Computed values

Ti2Ta3Mo4 (space group I4/mmm), spin-orbit: if heavy
functional: the Boltzmann equation for a metal (on r²SCAN's electron-phonon coupling, with PBEsol's spin-orbit correction)
r2SCAN electron-phonon resistivity at 300 K, SOC-corrected where applicable: 31.11 μΩ-cm
phonon-limited resistivity at 300 K along the most conductive direction (r2SCAN, with any spin-orbit correction): 25.53 μΩ-cm
ratio of worst-direction to best-direction resistivity in r2SCAN, after any SOC correction: 2.17
r2SCAN electron mean free path at 300 K, including any spin-orbit correction: 2.4 nm
Drude scattering time τ at 300 K: 4.49 fs
ρ(300 K) for 8 nm × 8 nm wire (r2SCAN, SOC-corrected where applicable): 32.8 μΩ-cm

211 MAX phase Nb2AlC
functional: r²SCAN, intrinsic part, bands filled at 300 K
collinear spin Hall conductivity from r2SCAN with spins parallel to the spin current: 34 ħ/e S/cm
spin-Hall conductivity (SHC) at the r²SCAN level: -120 ħ/e S/cm

In4SbS3 (space group I4/mmm)
functional: r²SCAN+rVV10
K0: 67 GPa

zircon-type ScVO4 (space group I41/amd)
functional: G0W0 from r²SCAN, before the exciton
theoretical Eg (G0W0, no excitonic correction): 4.68 eV